crystal, symmetry, case, functional, E_surf [J/m²]
Ta₂₉AsN₅₀, Cm, (010) surface plane, r2SCAN, 1.20
V₄O₇, P1̄, (011) surface plane, r2SCAN, 1.06
CaReB4, Pbam, (010) surface, r2SCAN, 2.55
LiCuZnSnS₄, I4̄, (001) surface plane, r²SCAN+rVV10, 0.67
Zr₂Ti₃N₆, Cmmm, (100) surface plane, r2SCAN, 1.03
TlBaBiTeO₆, P4/nmm, (101) surface plane, r²SCAN+rVV10, 0.75
KErS₂, R3̄m, (0001) surface plane, r2SCAN, 0.60
Hf₂Hg₂N, P3̄m1, (011̄4) surface plane, r2SCAN, 1.29